Calculated properties

gas-phase dissociative electron attachment e⁻ + GaCl3(OMe2) → GaCl2(OMe2)⁻ (as loosely held pieces) + Cl / CCSD(T)//ωB97X-D3(BJ) (remark: not checked against measurements) / thermochemical threshold energy at 0 K: 1.90 eV
the gas-phase ion-pair formation e⁻ + Fe(CO)(NO)2 → Fe(NO)2⁻ + CO⁺ + e⁻ / B2GP-PLYP-D3(BJ)//ωB97X-D3(BJ) (remark: not checked against measurements) / thermochemical threshold energy at 0 K: 13.06 eV
gas-phase dissociative electron attachment e⁻ + BMe2(CH2tBu) → BMe2⁻ + CH2tBu / CCSD(T)//ωB97X-D3(BJ) (remark: not checked against measurements) / thermochemical threshold energy at 0 K: 4.09 eV
gas-phase ion-pair formation e⁻ + W(CO)5(SMe2) → W(CO)4(SMe2)⁻ + CO⁺ + e⁻ / r2SCAN-D4//ωB97X-D3(BJ) (remark: not checked against measurements) / thermochemical threshold energy at 0 K: 14.17 eV
gas-phase dissociative electron attachment e⁻ + Hf(SiH3)(NMe2)3 → Hf(NMe2)3 + SiH3⁻ / PBE0-D3(BJ)//ωB97X-D3(BJ) (remark: not checked against measurements) / thermochemical threshold energy at 0 K: 1.75 eV
dissociative ionization of gaseous CoBr(CO)₃ by electron impact to give CoBr(CO)₂ + CO⁺ + 2 e⁻ / CCSD(T)//ωB97X-D3(BJ) (remark: not checked against measurements; some of this molecule's thresholds have a large triples correction; a ground state's spin is unsure) / thermochemical threshold energy at 0 K: 15.07 eV
the gas-phase dissociative electron attachment e⁻ + TaCl4(OMe) → TaCl3(OMe) + Cl⁻ / CCSD(T)//ωB97X-D3(BJ) (remark: not checked against measurements) / thermochemical threshold energy at 0 K: 0.39 eV
gas-phase dissociative ionization e⁻ + MgCp(tBu) → Mg(tBu)⁺ + Cp + 2 e⁻ / ωB97M-V//ωB97X-D3(BJ) (remark: not checked against measurements) / thermochemical threshold energy at 0 K: 9.78 eV
the gas-phase dissociative ionization e⁻ + ScEt2(NH2) → ScEt2 + NH2⁺ + 2 e⁻ / CCSD(T)//ωB97X-D3(BJ) (remark: not checked against measurements) / thermochemical threshold energy at 0 K: 15.72 eV
the gas-phase dissociative electron attachment e⁻ + RhCp(NCMe) → Rh(NCMe) + Cp⁻, NCMe: acetonitrile / B2GP-PLYP-D3(BJ)//ωB97X-D3(BJ) (remark: not checked against measurements) / thermochemical threshold energy at 0 K: 2.07 eV
gas-phase dissociative ionization e⁻ + MoO2H(iPr-amd) → MoO2(iPr-amd)⁺ + H + 2 e⁻, iPr-amd: N,N'-diisopropylacetamidinato / PBE0-D3(BJ)//ωB97X-D3(BJ) (remark: not checked against measurements) / thermochemical threshold energy at 0 K: 9.36 eV
gas-phase ion-pair formation e⁻ + MoCl4(thf)2 → MoCl3(thf)2⁺ + Cl⁻ + e⁻, thf: tetrahydrofuran / B2GP-PLYP-D3(BJ)//ωB97X-D3(BJ) (remark: not checked against measurements) / thermochemical threshold energy at 0 K: 5.65 eV
gas-phase ion-pair formation e⁻ + SnF(hmds) → SnF⁻ + hmds⁺ (rearranged) + e⁻, hmds: bis(trimethylsilyl)amido / PBE0-D3(BJ)//ωB97X-D3(BJ) (remark: not checked against measurements) / thermochemical threshold energy at 0 K: 7.94 eV
gas-phase dissociative ionization e⁻ + PMe2(NEtMe) → PMe2 + NEtMe⁺ (rearranged) + 2 e⁻ / CCSD(T)//ωB97X-D3(BJ) (remark: not checked against measurements) / thermochemical threshold energy at 0 K: 8.20 eV
the gas-phase dissociative electron attachment e⁻ + Ru(CO)3(NH3) → Ru(CO)2(NH3)⁻ + CO / CCSD(T)//ωB97X-D3(BJ) (remark: not checked against measurements; some of this molecule's thresholds have a large triples correction) / thermochemical threshold energy at 0 K: 0.91 eV
the gas-phase dissociative ionization e⁻ + TeH(OtBu) → Te(OtBu)⁺ + H + 2 e⁻ / PBE0-D3(BJ)//ωB97X-D3(BJ) (remark: not checked against measurements) / thermochemical threshold energy at 0 K: 10.40 eV